{"compound": "SiO(O2)", "space_group": "C2/c", "method": "r²SCAN", "density ρ [g/cm3]": 1.95, "decomposition energy ΔE_d (compound minus competing phases) [meV/atom]": 433, "atomization energy per atom [eV per atom]": 5.14}
{"compound": "InTaO3", "space_group": "Fd-3m", "method": "r²SCANh", "density ρ [g/cm3]": 7.75, "decomposition energy ΔE_d (compound minus competing phases) [meV/atom]": 68}
{"compound": "Mn2Ge", "space_group": "Pnma", "method": "r²SCAN", "density ρ [g/cm3]": 6.74, "decomposition energy ΔE_d (compound minus competing phases) [meV/atom]": 13, "atomization energy per atom [eV per atom]": 3.61, "density of states at the Fermi energy [per eV per atom]": 0.61}
{"compound": "Fe8OsBe6Si9", "space_group": "Cmmm", "method": "r²SCAN", "density ρ [g/cm3]": 6.56, "decomposition energy ΔE_d (compound minus competing phases) [meV/atom]": 58, "atomization energy per atom [eV per atom]": 4.84, "density of states at the Fermi energy [per eV per atom]": 0.07}
{"compound": "V6AlAs", "space_group": "F4_132", "method": "r²SCAN", "density ρ [g/cm3]": 6.32, "decomposition energy ΔE_d (compound minus competing phases) [meV/atom]": 58, "atomization energy per atom [eV per atom]": 4.64, "density of states at the Fermi energy [per eV per atom]": 1.46}
{"compound": "NiPd2Ga2Al", "space_group": "P2_12_12_1", "system": "spin-unpolarized", "method": "r²SCAN", "density ρ [g/cm3]": 8.77, "atomization energy per atom [eV per atom]": 4.32, "density of states at the Fermi energy [per eV per atom]": 0.291}
{"compound": "CsCu3O2", "space_group": "P-3m1", "method": "r²SCAN+U", "density ρ [g/cm3]": 4.71}
{"compound": "Ni5Ge3", "space_group": "P-62m", "method": "r²SCAN", "density ρ [g/cm3]": 8.65, "decomposition energy ΔE_d (compound minus competing phases) [meV/atom]": 37, "atomization energy per atom [eV per atom]": 4.60, "density of states at the Fermi energy [per eV per atom]": 0.55}
{"compound": "Mg2N", "space_group": "R-3m", "method": "optB86b-vdW", "density ρ [g/cm3]": 2.25, "decomposition energy ΔE_d (compound minus competing phases) [meV/atom]": 147, "density of states at the Fermi energy [per eV per atom]": 0.28}
{"compound": "CdAs2", "space_group": "Pna2_1", "method": "r²SCAN+rVV10", "density ρ [g/cm3]": 5.37, "decomposition energy ΔE_d (compound minus competing phases) [meV/atom]": 24, "atomization energy per atom [eV per atom]": 2.59, "measured": "CdAs2 (tetragonal, I4122): density 5.88 g/cm³"}
{"compound": "Li2NiSi", "space_group": "F-43m", "method": "GGA-PBEsol", "density ρ [g/cm3]": 3.73, "decomposition energy ΔE_d (compound minus competing phases) [meV/atom]": 36, "density of states at the Fermi energy [per eV per atom]": 0.40}
{"compound": "CaCdF4", "space_group": "I4_1/amd", "method": "r²SCAN", "density ρ [g/cm3]": 4.78, "decomposition energy ΔE_d (compound minus competing phases) [meV/atom]": 2, "atomization energy per atom [eV per atom]": 4.48}